We ran HSE06 on LiInSi2O6 clinopyroxene(001) (7.6 Å thin film) (remark: doubtful: the cell's symmetry or starting geometry may have kept it from a lower structure) and found that its specific surface energy is 1.42 J m-2. We ran HSE06 on ordered Cs0.5K0.25Rb0.25Mg0.5Cd0.5Sb [Fmm2] and found that its calculated band gap is 0.83 eV.